DFT results

When B$_6$Ni$_{21}$Pt$_2$ [Fm-3m, no. 225] is calculated with r²SCAN, the states at Fermi level with spin-orbit coupling is 0.88 per eV per atom and the cohesive energy with spin-orbit coupling is 5.14 eV/atom.
When V6FeIr [Amm2] is calculated with r²SCAN, the states at Fermi level with spin-orbit coupling is 0.60 per eV per atom and the cohesive energy with spin-orbit coupling is 5.12 eV/atom.
We ran r²SCAN on Au$_3$Ca$_2$Ga$_4$Ni [P-4m2, no. 115] and found that its states at Fermi level with spin-orbit coupling is 0.43 per eV per atom.
We ran r²SCAN on Au$_2$BiEr$_5$ [I4/mcm, no. 140] and found that its states at Fermi level with spin-orbit coupling is 0.75 per eV per atom.
When Au$_5$Cu$_4$Pd$_2$ [P-1, no. 2] is calculated with r²SCAN, the states at Fermi level with spin-orbit coupling is 0.29 per eV per atom.
We ran r²SCAN on C$_2$La$_2$Te [C2/c, no. 15] and found that its states at Fermi level with spin-orbit coupling is 0.17 per eV per atom.
When Ca$_2$LaPt$_2$ [P2$_1$/m, no. 11] is calculated with r²SCAN, the states at Fermi level with spin-orbit coupling is 0.49 per eV per atom and the cohesive energy with spin-orbit coupling is 4.60 eV/atom.
When Bi$_2$Ti$_4$W [I4/mcm, no. 140] is calculated with r²SCAN, the states at Fermi level with spin-orbit coupling is 0.44 per eV per atom.